First-principles data

With r2SCAN+rVV10, we obtain for Au(111) deposited on β-gallia-type Ga₂O₃(100) (remark: this method failed a lab check: a work of adhesion's change between two substrates) a separation work of 0.650 J/m^2, a work of adhesion (lesser of the work of separation and twice the metal surface energy) of 0.652 J/m^2 and a wetting angle of 118 °. With r2SCAN+rVV10 with HSE06 band edges, we obtain for tetragonal AgAlS₂(101) deposited on hexagonal WSe₂(0001) a valence band offset (AgAlS₂ relative to WSe₂) of -1.13 eV and a conduction band offset (AgAlS₂ relative to WSe₂) of 0.647 eV. Calculations on cubic YPd₃(111) on a hexagonal Mg(0001) substrate with r2SCAN+rVV10 yield an ideal work of separation (W_sep) of 2.47 J/m^2, a minimum interfacial distance of 2.54 angstrom and a contact potential difference of 0.292 eV. Calculations on orthorhombic Ni₃B(001) on a t-ZrO₂(101) substrate with r2SCAN+rVV10 (remark: this method failed a lab check: work of separation) yield an ideal work of separation (W_sep) of 1.62 J/m^2. Calculations on the interface of In₀.₃₇₅Ga₀.₆₂₅As₀.₁₈₇₅Sb₀.₈₁₂₅ with In₀.₃₇₅Al₀.₆₂₅As₀.₂₅Sb₀.₇₅, coherently strained to (001)-oriented In₀.₂₅Al₀.₇₅Sb with HSE06+SOC yield a conduction band offset (In₀.₃₇₅Al₀.₆₂₅As₀.₂₅Sb₀.₇₅ relative to In₀.₃₇₅Ga₀.₆₂₅As₀.₁₈₇₅Sb₀.₈₁₂₅) of 0.619 eV, a valence band offset (In₀.₃₇₅Ga₀.₆₂₅As₀.₁₈₇₅Sb₀.₈₁₂₅ relative to In₀.₃₇₅Al₀.₆₂₅As₀.₂₅Sb₀.₇₅) of 0.281 eV, a calculated band gap of In₀.₃₇₅Ga₀.₆₂₅As₀.₁₈₇₅Sb₀.₈₁₂₅ of 0.125 eV and a calculated band gap of In₀.₃₇₅Al₀.₆₂₅As₀.₂₅Sb₀.₇₅ of 1.03 eV. With r2SCAN+rVV10 with HSE06 band edges, we obtain for a rhombohedral Bi₃Se₄(0001)/rhombohedral InGaZnO₄(11-20) stack (remark: this method failed a lab check: a barrier's change between two metals on one substrate) a Φ_Bn of 1.16 eV and a Φ_Bp of 1.83 eV. With r2SCAN+rVV10 with HSE06 band edges, we obtain for P63/mmc Ti3Al(0001) on P-4m2 InGaAs2(100) [zincblende (110)] (remark: this method failed a lab check: a barrier's change between two metals on one substrate) a Φ_Bn of -0.195 eV and a Φ_Bp of 0.754 eV. Calculations on the interface of CdS with ZnMgSe (Zn content 12.5%), coherently strained to (001)-oriented InP with HSE06+SOC yield a conduction band offset (Zn₀.₁₂₅Mg₀.₈₇₅Se relative to CdS) of 1.08 eV, a valence band offset (CdS relative to Zn₀.₁₂₅Mg₀.₈₇₅Se) of 0.126 eV, a calculated band gap of CdS of 2.09 eV and a calculated band gap of Zn₀.₁₂₅Mg₀.₈₇₅Se of 3.30 eV. With r2SCAN+rVV10 with HSE06 band edges, we obtain for orthorhombic YCuS₂(100) deposited on hexagonal ZnS(10-10) a valence band offset (YCuS₂ relative to ZnS) of 0.550 eV and a conduction band offset (YCuS₂ relative to ZnS) of -0.240 eV. With r2SCAN+rVV10 with HSE06 band edges, we obtain for orthorhombic CaSnO₃(010) deposited on tetragonal Sr₂ZnN₂(001) a valence band offset (CaSnO₃ relative to Sr₂ZnN₂) of -1.85 eV and a conduction band offset (CaSnO₃ relative to Sr₂ZnN₂) of 0.735 eV. Calculations on a cubic TiN(100)/tetragonal LaOCl(001) stack with r2SCAN+rVV10 with HSE06 band edges (remark: this method failed a lab check: a barrier's change between two metals on one substrate) yield a Φ_Bn of 0.474 eV and a Φ_Bp of 5.13 eV. Calculations on P4/mmm TiAl(110) on P4/nmm LaCuOSe(102) with r2SCAN+rVV10 yield a minimum interfacial distance of 1.92 angstrom and an interface dipole of 1.03 eV.